Simulation summary

Within r2SCAN meta-GGA, neutral cobalt on the nickel site in Ir2RhCo4Ni in P4/mmm, no. 123 (32-atom cell, chemical potentials of the pure elements) is found to have a formation energy of 0.08 eV. A neutral hafnium vacancy defect in HfCoNi4 in F-43m, no. 216 (24-atom cell, chemical potentials of the pure elements) was studied in HSE06 hybrid DFT (remark: doubtful: it includes the strain energy of another functional's geometry), where its formation energy equals 4.61 eV. A neutral interstitial nitrogen atom in Ti6CSb2 in P-62m, no. 189 (27-atom cell, chemical potentials of the pure elements) was studied in HSE06 hybrid DFT (remark: doubtful: it includes the strain energy of another functional's geometry), where its formation energy equals -1.69 eV. Within DFT (PBEsol), neutral platinum on the gold site in Pt5Au4 in I4/mmm, no. 139 (Pt-rich limit, 27-atom supercell) is found to have a formation energy of 0.19 eV. A neutral niobium vacancy defect in YNb2Pd9 in P4/mmm, no. 123 (24-atom cell, chemical potentials of the pure elements) was studied in PET-OMat-S (machine-learned potential), where its formation energy equals 1.28 eV. A neutral molybdenum vacancy defect in Ti5MoCu2 in I4/mmm, no. 139 (32-atom cell, chemical potentials of the pure elements) was studied in PET-OMat-S (machine-learned potential), where its formation energy equals 2.50 eV. Within AM05, a neutral Sn-on-Ru antisite in Ti3Ru2Sn3 in P-62m (24-atom cell, from the pure elements) is found to have a formation energy of 1.33 eV. A neutral hafnium vacancy defect in HfAlC2 in P4/mmm, no. 123 (32-atom cell, chemical potentials of the pure elements) was studied in r2SCAN+SOC, where its formation energy equals 8.63 eV. Within mBEEF, a neutral magnesium vacancy defect in BaMg2PtSi in I4mm, no. 107 (25-atom cell, chemical potentials of the pure elements) (remark: doubtful: it includes the strain energy of another functional's geometry) is found to have a formation energy of 2.01 eV. Within r2SCAN meta-GGA, a neutral Th vacancy in ThSi2 in P6/mmm (24-atom cell, Si-rich) is found to have a formation energy of 2.23 eV. A neutral interstitial lithium atom in SrTe2 in I4/mcm, no. 140 (Te-rich limit, 48-atom supercell) was studied in rev-vdW-DF2 (remark: doubtful: it includes the strain energy of another functional's geometry), where its formation energy equals -0.53 eV. A neutral selenium vacancy defect (site 3 of 4) in Cd4HgSSe4 in Imm2, no. 44 (30-atom cell, chemical potentials of the pure elements) was studied in DFT-LDA (remark: doubtful: it includes the strain energy of another functional's geometry), where its formation energy equals 3.25 eV. Within PET-OMAD-S (machine-learned potential), a neutral scandium interstitial in ScInN2 in P1, no. 1 (24-atom cell, chemical potentials of the pure elements) is found to have a formation energy of 1.03 eV. Within PET-OMat-S (machine-learned potential), a neutral Cu vacancy (next to 4 Cu and 8 Ti) in Ti3AgCu4 in Pmm2 (32-atom cell, from the pure elements) is found to have a formation energy of 1.38 eV. A neutral molybdenum vacancy defect (site 4 of 4) in Mo5Cr3N8 in Pmm2, no. 25 (32-atom cell, chemical potentials of the pure elements) was studied in DFT (PBEsol) (remark: doubtful: the cells may be in different spin or electronic states, so their differences needn't come from the stated change), where its formation energy equals 0.64 eV. Within r2SCAN+D3(BJ), neutral indium on the scandium site (site 2 of 2) in Sc2InAl2N5 in Imm2, no. 44 (50-atom cell, chemical potentials of the pure elements) is found to have a formation energy of 4.99 eV. Neutral cadmium on the mercury site (site 1 of 3) in Cd3Hg3S5Te in P3m1, no. 156 (36-atom cell, chemical potentials of the pure elements) was studied in SevenNet-0 (machine-learned potential), where its formation energy equals -0.98 eV. A neutral silver vacancy defect in AgInBi in F-43m, no. 216 (24-atom cell, chemical potentials of the pure elements) was studied in PET-OMat-S (machine-learned potential), where its formation energy equals 0.28 eV. Within r2SCAN meta-GGA, neutral manganese on the platinum site (next to 2 Mn and 10 Pt) in MnPt8 in I4/mmm, no. 139 (Pt-rich limit, 27-atom supercell) is found to have a formation energy of 0.51 eV. Within DFT-LDA, a neutral C interstitial in YNi3AlB in P6/mmm (36-atom cell, from the pure elements) (remark: doubtful: it includes the strain energy of another functional's geometry) is found to have a formation energy of 1.72 eV. A neutral S vacancy (2-fold site) in MnBi2GeS6 in R3 (30-atom cell, from the pure elements) was studied in rMS-RPBEl (remark: not the ground state; doubtful: it includes the strain energy of another functional's geometry), where its formation energy equals 0.12 eV. Within r2SCAN meta-GGA, a neutral palladium vacancy defect (5-fold site) in Sr2Pd3AgBi4 in P-4m2, no. 115 (30-atom cell, chemical potentials of the pure elements) is found to have a formation energy of 0.65 eV. Within DFT (PBEsol), a neutral aluminum interstitial in In2GaAlP4 in P3m1, no. 156 (32-atom cell, chemical potentials of the pure elements) is found to have a formation energy of 2.14 eV. Within r2SCAN+rVV10+SOC, a neutral Ga vacancy in Pd4GaAl3 in R3 (32-atom cell, from the pure elements) (remark: doubtful: it includes the strain energy of another functional's geometry) is found to have a formation energy of 2.44 eV. Neutral tin on the yttrium site in Y4Sn3 in I-43d, no. 220 (Y-rich limit, 28-atom supercell) was studied in DFT (PBEsol), where its formation energy equals 3.71 eV. Within TM, a neutral aluminum vacancy defect (site 1 of 2) in Ag2Al in Cm, no. 8 (Al-rich limit, 36-atom supercell) (remark: doubtful: it includes the strain energy of another functional's geometry) is found to have a formation energy of 1.27 eV. Within HSE06+D3(BJ), a neutral tellurium vacancy defect (site 6 of 9) in Sc2Bi3SbTe9 in P1, no. 1 (30-atom cell, chemical potentials of the pure elements) (remark: doubtful: it includes the strain energy of another functional's geometry) is found to have a formation energy of 2.60 eV. A neutral Mg-on-Sc antisite (13-fold site) in Mg3Sc4Cu in P4/mmm (32-atom cell, from the pure elements) was studied in r2SCAN meta-GGA, where its formation energy equals 0.24 eV. A neutral V vacancy in V6PtGa in Pm-3 (32-atom cell, from the pure elements) was studied in MS-PBEl (remark: doubtful: it includes the strain energy of another functional's geometry), where its formation energy equals 2.58 eV. Within HSE06 hybrid DFT, a neutral tellurium vacancy defect (site 1 of 3) in Pb8Se3Te5 in Pmm2, no. 25 (32-atom cell, chemical potentials of the pure elements) is found to have a formation energy of 2.19 eV. A neutral molybdenum vacancy defect in MoFeGa in P-62m, no. 189 (27-atom cell, chemical potentials of the pure elements) was studied in DFT (PBEsol), where its formation energy equals 2.19 eV. Within r2SCAN+D3(BJ), a neutral sulfur vacancy defect (site 8 of 9) in Hf3Zr2S9Se in P3m1, no. 156 (45-atom cell, chemical potentials of the pure elements) is found to have a formation energy of 4.66 eV.